Task: estimate the vdW-DF-cx result for Mn2Fe3Ni5 (P4/mmm, #123) (remark: doubtful: it includes the strain energy of another functional's geometry).
Answer: formation energy from the elements -0.01 eV/atom

Task: estimate the r²SCAN+rVV10 result for CdSn2O2Br2 (C2/m, #12).
Answer: lattice parameter along the a axis 12.60 Å, cell length b 3.735 Å, lattice parameter c 8.280 Å, density ρ 5.708 g/cm3, mean distance to the closest neighbouring atom 2.352 Å and conventional unit cell angle β 126.0 degrees

Task: estimate the LDA (VWN) result for Nb2Fe3Ni (R-3m, #166) (↑↑↓) (remark: doubtful).
Answer: relative energy ΔE (FM start = 0) 58.30 meV per Fe atom

Task: estimate the MACE-MPA-0 (machine-learned potential) result for CaMgCu2P2 (P-3m1).
Answer: lowest q = 0 optical phonon frequency ν_opt (minus sign if imaginary) 84.64 cm^-1

Task: estimate the DFT (LDA) result for Li2BeSn (F-43m, #216).
Answer: lowest q = 0 optical phonon frequency ν_opt (minus sign if imaginary) 266.0 cm^-1

Task: estimate the SevenNet-0 (machine-learned potential) result for La6Co2Ni (P-31m) (remark: doubtful: it relaxed to a cell whose proportions differ from the given one's by over 8%).
Answer: C11 27.48 GPa, C12 37.44 GPa, C13 31.68 GPa, C33 46.60 GPa and C44 5.43 GPa

Task: estimate the r²SCAN+rVV10 result for SrZn2Sb2 (P-3m1, #164).
Answer: D(E) averaged from about 0.2 eV below to about 0.2 eV above E_F 0.023 states/eV per atom

Task: estimate the DFT-HSE06 result for kotulskite (PdTe) (P63/mmc).
Answer: lowest q = 0 optical phonon frequency ν_opt (minus sign if imaginary) 76.68 cm^-1

Q: What does r²SCAN+rVV10 give for C6H12 (P2_1/c, #14)?
A: The calculated minimum direct band gap is 7.189 eV.

Task: estimate the DFT-r2SCAN result for Hf2InTe4 (P2/m, #10) (+1% [010] uniaxial strain).
Answer: calculated band-gap energy 0.00 eV

Q: What does PBEsol+SOC give for Si2CGe (Pmc2_1, #26) (-1.5% biaxial strain parallel to (100))?
A: The D(E) averaged from about 0.2 eV below to about 0.2 eV above E_F is 0.062 states/eV per atom.

Task: estimate the DFT-PBEsol result for CsNa2AsO4 (I-42m, #121).
Answer: C33 54.74 GPa, C44 18.02 GPa, isotropic Poisson ratio (VRH) 0.298, longitudinal acoustic velocity (polycrystalline average) 4.255 km/s, isotropic aggregate V_S 2.284 km/s and Debye temperature Θ_D from the average sound velocity 296.7 K

Q: What does GW (G₀W₀@PBE) give for PbTaNO2 (P4/mmm) (on the lattice of BaTaNO2)?
A: The calculated band-gap energy is 1.12 eV.

Q: What does MS2 give for Ba4AsS3 (Pm-3m, #221)?
A: The D(E) averaged from about 0.2 eV below to about 0.2 eV above E_F is 0.520 states/eV per atom.

Q: What does DFT-HSE06 give for Co4Al3Si (R3)?
A: The C33 is 387.3 GPa, the C44 is 110.2 GPa, the isotropic Poisson ratio (VRH) is 0.259, the longitudinal acoustic velocity (polycrystalline average) is 7.408 km/s, the isotropic aggregate V_S is 4.228 km/s and the Debye temperature Θ_D from the average sound velocity is 623.1 K.

Task: estimate the MACE-MPA-0 (machine-learned potential) result for MnCoNbSi2 (I-4m2, #119) (remark: not the ground state).
Answer: volume 13.0 Å3/atom